DFT results

## half-Heusler MgNiBi (space group F-43m)
r2SCAN results
plasma energy: 5.7 eV
root mean square Fermi speed: 0.72 ×10⁶ m/s
states of both spins at Fermi level: 0.47 per eV per atom
electron phonon coupling lambda: 0.29
transport electron phonon coupling: 0.28
phonon energy below which half of the transport coupling lies: 17 meV

## LaPtAuGa2 (space group P4/nmm)
PBEsol + SOC results
plasma energy (a): 4.8 eV
plasma energy (c): 2.2 eV

## tetragonal BiPd6Mg (space group P4/mmm, No. 123)
r2SCAN results
plasma energy (a): 4.1 eV
plasma energy (c): 3.9 eV

## tetragonal Pt2PdCr (space group P4/mmm, No. 123)
PBEsol results
plasma energy (carriers by spin, each): 3.6 eV
states at Fermi level (carriers by spin, each): 0.61 per eV per atom
electron phonon coupling lambda (carriers by spin, each): 0.36
transport electron phonon coupling (carriers by spin, each): 0.40

## Ni2In3 (space group P-3m1)
r2SCAN results
plasma energy: 5.2 eV
root mean square Fermi speed: 0.76 ×10⁶ m/s
coupling weighted logarithmic mean phonon energy: 15 meV
coupling weighted root mean square phonon energy: 17 meV
lambda times mean square phonon energy: 44 meV²
phonon energy below which half of lambda lies: 16 meV

## γ-Nb4N3 (space group I4/mmm)
r2SCAN results
plasma energy: 5.5 eV
root mean square Fermi speed: 0.62 ×10⁶ m/s
coupling weighted logarithmic mean phonon energy: 21 meV
coupling weighted root mean square phonon energy: 30 meV
lambda times mean square phonon energy: 780 meV²
phonon energy below which half of lambda lies: 18 meV

## tetragonal Pd4CaSi2 (space group P42/mnm, No. 136)
r2SCAN results
plasma energy (a): 4.1 eV
plasma energy (c): 5.3 eV

## orthorhombic AlAuPr (space group Pnma, No. 62)
r2SCAN results
plasma energy (a): 3.1 eV
plasma energy (b): 3.5 eV
plasma energy (c): 2.8 eV